Within MACE-MPA-0 (machine-learned potential), Cs2PbSnCl6 in P4/mmm is found to have an incompressibility of 22 GPa. Within MACE-MPA-0 (machine-learned potential), trigonal GaAlPSb in P3m1 is found to have an incompressibility of 64 GPa. Within EAM (force field), Fe2Pt3Ni3 in P-4m2 is found to have an incompressibility of 195 GPa. Within DFT-PBEsol, CdZnSc4O8 in F-43m is found to have an incompressibility of 157 GPa. hexagonal NbSiC₂ in P6₃mc was studied in PET-OMAD-S (machine-learned potential), where its incompressibility equals 194 GPa. rhombohedral Mg₂CdZn₅S₈ in R3m was studied in PET-OMat-S (machine-learned potential), where its incompressibility equals 62 GPa. t-ZrO₂ was studied in PET-MAD-S 1.6+D3(BJ) (machine-learned potential), where its incompressibility equals 182 GPa. As measured, ZrO2 (ZrO2 type, 7-coordinated, P21/c) has a bulk modulus of 210 GPa. cubic Cd₃ZnN in Pm3̄m was studied in BLYP, where its incompressibility equals 66 GPa. hexagonal ordered Si₀.₅Ge₀.₅ in P6₃/mmc was studied in DFT-PBE, where its incompressibility equals 72 GPa. rhombohedral V₄HfCN₄ in R3m was studied in GFN1-xTB (tight binding) (remark: doubtful: it relaxed to a cell whose proportions differ from the given one's by over 8%), where its incompressibility equals 194 GPa. monoclinic ordered Sn₀.₂Ge₀.₄Si₀.₄ in Cm was studied in GFN1-xTB (tight binding), where its incompressibility equals 74 GPa. Within RPBE, LiAu3 in Pm-3m (on the lattice of NiAu3) is found to have an incompressibility of 109 GPa. Within PET-OMat-S (machine-learned potential), monoclinic ordered AlP₀.₅As₀.₅ in Cm is found to have an incompressibility of 74 GPa. NiHfF6 in Fm-3m was studied in PBE+U, where its incompressibility equals 80 GPa. trigonal InAlAsSb in P3m1 was studied in DFT-PBEsol, where its incompressibility equals 54 GPa. Cu2InGaO4 in P-3m1 was studied in PBE+D3, where its incompressibility equals 132 GPa. Within PET-OMAD-S (machine-learned potential), cubic AuZn₃ in Pm3̄m is found to have an incompressibility of 121 GPa. La2CrAlO6 in R-3 was studied in PET-OMat-S (machine-learned potential), where its incompressibility equals 173 GPa. Within SevenNet-0 (machine-learned potential), hexagonal Zr₄GaAlC₂ in P6̄m2 is found to have an incompressibility of 120 GPa. Cs2Se3 in Cmc21 was studied in DFT-PBEsol, where its incompressibility equals 12 GPa. tetragonal Ti₃Ta₂Al₁₁ in P4mm was studied in PET-OMAD-S (machine-learned potential), where its incompressibility equals 113 GPa. Within PET-OMAD-S (machine-learned potential), Pb3Si in P-4m2 is found to have an incompressibility of 35 GPa. TiN was studied in DFT-PBE, where its incompressibility equals 276 GPa. When TiN (Fm-3m) is measured, the bulk modulus is 277 GPa. orthorhombic PdFePt₂Ni₄ in Pmmm was studied in PET-OMat-S (machine-learned potential), where its incompressibility equals 175 GPa.